Calculated properties

the cubic La(111)/hexagonal NbSi₂(0001) interface was studied in r2SCAN+rVV10, where its work of separation equals 2.97 J/m², its shortest distance across equals 2.76 Å and its contact potential equals -0.732 eV.